{"formula": "ZrSn2C3", "sg": "Imm2", "xc": "PET-OMat-S (machine-learned potential)", "volume [A^3/atom]": 17}
{"formula": "monoclinic Zn₂Ag₂TeO₆", "sg": "C2/m, No. 12", "case": "under 4 GPa", "xc": "DFT-PBEsol", "volume [A^3/atom]": 13}